Computed values

monoclinic hafnium zirconate (HfZrO4) [Pc, No. 7], (010) facet, 5.3 Å film by SevenNet-0 (machine-learned potential) → surface energy 0.96 J/m²
tungsten(IV) telluride (WTe2), Mo_W in a sheet, 1 in 12 by GGA-PBEsol → lattice constant a 3.488 Å, height between the outermost atoms 3.622 Å, mean distance from the doped site to its 6 nearest neighbours 2.702 Å, change in area per atom -0.008 %
trigonal PbSiGe2 [P3m1, No. 156], (11-20) facet, 4.2 Å film by r2SCAN+SOC → work function 4.42 eV
trigonal Mg2CdO3 [P-3m1, No. 164], (10-10) facet, 7.9 Å film by revPBE → work function 3.47 eV
SrAl2Si2, (11-20)-oriented film, about 8 Å thick (on the ordered crystal's own axes), with Y for the outermost Sr by r²SCAN → computed band gap 0.00 eV
MgZnO2 [P4/mmm], (110) surface, 8.6 Å film by GGA-PBE → surface energy 0.72 J/m²
cubic La4Pt4Bi3Sb [P-43m, No. 215] by MACE-MPA-0+D3(BJ) (machine-learned potential) → transverse speed of sound in a polycrystal 1.761 km/s, elastic Debye temperature 197.3 K
rhombohedral Sr3As2O8 [R-3m, No. 166], neutral v_O (3-fold site), 52-atom cell, from the pure elements by r²SCAN → formation energy 3.11 eV
monoclinic copper germanium sulphide [Cc, No. 9], (010) facet, 17.0 Å film by GGA-PBE → surface energy 0.38 J/m²
monoclinic In5P2AsSb2 [Cm, No. 8], neutral Sb_In (next to 3 P and 1 Sb), 30-atom cell, from the pure elements by SevenNet-0 (machine-learned potential) → formation energy 0.79 eV
tetragonal KFe2As2 [I4/mmm, No. 139], (101) facet, 3.6 Å film by GGA-PBE → surface energy 0.80 J/m²
graphite (carbon) [P6_3/mmc, No. 194], free-standing 2D crystal, 2 layers by r2SCAN+rVV10 → cleavage energy 0.40 J/m²